Calculated properties

## RhCoAs₂ (P2₁/m)
PET-OMat-S (machine-learned potential) results
shear modulus (Hill average): 66.00 GPa
Young's modulus (Hill average): 173.3 GPa
Poisson's ratio (Hill average): 0.313
longitudinal speed of sound in a polycrystal: 5.252 km/s
transverse speed of sound in a polycrystal: 2.741 km/s
elastic Debye temperature: 372.4 K

## Ca₂GeO₄ (Fddd), boron replacing germanium (B_Ge), 1 in every 4 substituted
hybrid DFT (HSE06) results
calculated widest gap near the Fermi level: 3.695 eV
calculated gap between filled and empty levels: 1.031 eV
net spin moment of the cell: 1 μB
largest spin moment on one atom: 0.220 μB

## BiZnCu, tin replacing bismuth (Sn_Bi) in a sheet, 1 in every 8 substituted
hybrid DFT (HSE06) results
remark: doubtful
density of states within about 0.4 eV of the Fermi level: 0.218 states/eV per atom

## ZrHf₄S₄Se₆ (Cm), atomically thin sheet, layer number N = 1
PET-OMat-S+D3(BJ) (machine-learned potential) results
cleavage energy: 0.4 J/m²

## Zn₄MgSe₅ (I4̄)
PET-OMat-S (machine-learned potential) results
remark: without LO-TO splitting
highest zone-center phonon frequency: 277 cm⁻¹

## Sn₆Sb₂TeSe₃ (P1̄), sulfur replacing selenium (S_Se) (site 2 of 2), 1 in every 9 substituted
optB88-vdW results
remark: doubtful: it includes the strain energy of another functional's geometry
substitution energy: -0.3 eV

## BiIr₂O₆(112̄0) slab (P3̄1m), 10.6 Å thin film
DFT (r2SCAN) results
remark: not the ground state
work function: 5.7 eV

## Ni₂Fe, slab cut parallel to the (001) plane, around 9 angstroms thick, outermost iron swapped out for cobalt
DFT (r2SCAN) results
calculated band gap: 0.0 eV